Calculated properties

Crystal  Space group  Method  Remark  Energy of mixing from CoSi and CoAl in the P213 structure [meV/atom]
Co$_8$Al$_3$Si$_5$  No. 1  HSE06 hybrid DFT  doubtful: it includes the strain energy of another functional's geometry  -168.5